Simulation summary

Task: estimate the DFT-r2SCAN result for Y₄AuCSb in Cmcm, No. 63.
Answer: DOS(EF) (with SOC) 0.30 per eV per atom

Task: estimate the DFT-r2SCAN result for TiV₅Sn₂ in P4̄m2, No. 115.
Answer: DOS(EF) (with SOC) 0.54 per eV per atom

Task: estimate the DFT-r2SCAN result for TaMnRuPt in Pmmm, No. 47.
Answer: DOS(EF) (with SOC) 0.51 per eV per atom and cohesive energy with SOC 6.01 eV per atom

Task: estimate the DFT-r2SCAN result for Ta₄Mn₃Fe in Pmmm, No. 47.
Answer: DOS(EF) (with SOC) 0.48 per eV per atom and cohesive energy with SOC 5.65 eV per atom

Q: What does DFT-r2SCAN give for Ta₅Nb₆Au in Immm, No. 71?
A: The DOS(EF) (with SOC) is 0.91 per eV per atom.

Q: What does DFT-r2SCAN give for Hf₂FeZn in P4/mmm, No. 123?
A: The DOS(EF) (with SOC) is 0.53 per eV per atom and the cohesive energy with SOC is 4.70 eV per atom.

Task: estimate the DFT-r2SCAN result for TaV in P63/mmc.
Answer: DOS(EF) (with SOC) 0.50 per eV per atom and cohesive energy with SOC 6.16 eV per atom

Task: estimate the r²SCAN+rVV10 result for Bi3S4 in R-3m.
Answer: DOS(EF) (with SOC) 0.35 per eV per atom

Q: What does DFT-r2SCAN give for MgZrAuIn in Pmmm?
A: The DOS(EF) (with SOC) is 0.53 per eV per atom.

Task: estimate the DFT-r2SCAN result for TaNb2Mo in I4/mmm.
Answer: DOS(EF) (with SOC) 1.06 per eV per atom

Task: estimate the DFT-r2SCAN result for PdPt₆Sn in P4/mmm, No. 123.
Answer: DOS(EF) (with SOC) 0.85 per eV per atom

Task: estimate the DFT-r2SCAN result for Ba₅MgAu₂ in I4/mcm, No. 140.
Answer: DOS(EF) (with SOC) 0.91 per eV per atom

Task: estimate the DFT-r2SCAN result for ScAuAl₂ in Cmcm, No. 63.
Answer: DOS(EF) (with SOC) 0.47 per eV per atom

Q: What does DFT-r2SCAN give for Ba3Au3Sn in C2/m?
A: The DOS(EF) (with SOC) is 0.54 per eV per atom.

Task: estimate the DFT-r2SCAN result for BaPtGe in Pnma, No. 62.
Answer: DOS(EF) (with SOC) 0.25 per eV per atom

Task: estimate the r²SCAN+rVV10 result for Ni₂SnTe₃ in P3̄m1, No. 164.
Answer: DOS(EF) (with SOC) 0.60 per eV per atom

Task: estimate the DFT-r2SCAN result for Ba₄Pt₃Ag in Pmm2, No. 25.
Answer: DOS(EF) (with SOC) 0.32 per eV per atom

Task: estimate the DFT-r2SCAN result for Ca6Au5Sn in Immm.
Answer: DOS(EF) (with SOC) 0.50 per eV per atom

Task: estimate the DFT-r2SCAN result for La₂Ni₃IrGa₄ in P4̄m2, No. 115.
Answer: DOS(EF) (with SOC) 0.66 per eV per atom

Task: estimate the r²SCAN+rVV10 result for La₅SnBi₄ in I4/m, No. 87.
Answer: DOS(EF) (with SOC) 0.40 per eV per atom

Task: estimate the DFT-r2SCAN result for LaAu₄Zn₂Al in R3̄m, No. 166.
Answer: DOS(EF) (with SOC) 0.34 per eV per atom

Task: estimate the DFT-r2SCAN result for La5IrSn2 in Pbam.
Answer: DOS(EF) (with SOC) 0.82 per eV per atom

Q: What does DFT-r2SCAN give for Hf2TiIn3 in Cmmm?
A: The DOS(EF) (with SOC) is 0.52 per eV per atom.

Q: What does DFT-r2SCAN give for Hf₃Zr₁₃ in Amm2, No. 38?
A: The DOS(EF) (with SOC) is 0.74 per eV per atom and the cohesive energy with SOC is 5.66 eV per atom.